## Be3Ir2Dy [P6/mmm]
r2SCAN results
mass density: 11.52 g/cm3
DOS(EF): 0.579 per eV per atom

## CuGaSi2As4 [Pc]
r2SCAN results
mass density: 4.83 g/cm3
atomization energy per atom: 3.64 eV atom⁻¹